Rb2PdF3Br [Amm2], (110) surface, 5.4 Å film; r²SCAN+rVV10 (remark: doubtful: it includes the strain energy of another functional's geometry); γ_surf 0.36 J m⁻²
Mg3N2 [Ia-3], Ge substituting for N (site 2 of 2), 1 in 16; GW (G0W0@r²SCAN); calculated HOMO-LUMO gap 1.078 eV
monoclinic BaBiO3 [C2/m]; DFT (LDA); ΔH_f -2.24 eV atom⁻¹
W4Mo [I4/m], Pb substituting for Mo, 1 in 5; DFT-PBEsol; electronic DOS in a window of about ±0.4 eV centered on the Fermi energy 0.497 states/eV per atom
Sn3Ge3Si10 [Cm], neutral Sn vacancy (next to 1 Ge and 3 Si), 32-atom cell, from the pure elements; DFT-r2SCAN; energy of formation 3.35 eV
ordered ZnSe₀.₅Te₀.₅ [Cm, monoclinic], substitutional I impurity at the Se site (site 2 of 2), 12.5% I; DFT-HSE06; calculated largest gap near E_F 1.966 eV; calculated HOMO-LUMO gap 0.000 eV [lab value: undoped ZnSe0.5Te0.5 (alloy, F-43m): band gap = 2.3 eV]
Zr2Ni2InSb [I-42d]; DFT-HSE06; volumetric mass density 7.877 g/cc; average nearest-neighbour interatomic distance 2.623 Å; cell parameter a 6.088 Å; unit-cell parameter c 12.20 Å; average distance between Zr and its 4 nearest neighbours 2.639 Å
Sn2Ge3STe4 [Cm]; MVS; median energy of optical transitions 1.864 eV